First-principles data

compound	symmetry	case	method	remark	result
cubic lanthanum oxide	Ia-3, #206	F atom occupying an O lattice site, growth conditions chosen to minimise the dopant's formation energy, chemical potentials of -6.34 eV (F) and -6.12 eV (O) referenced to the elements	r2SCAN with HSE06 band edges	not checked against measurements	defect formation energy at the valence band maximum (q = +1) -3.82 eV; midgap formation energy -1.35 eV
zinc-blende AlP	F-43m	Pt on Al's site, in the growth that favours it most, with chemical potentials relative to the elements of -1.29 eV for Pt and -0.95 eV for Al	r2SCAN with HSE06 band edges	the defect may not keep this charge in a larger cell; an unsure finite-size correction; not checked against measurements	defect formation energy at the valence band maximum (q = +3) 2.38 eV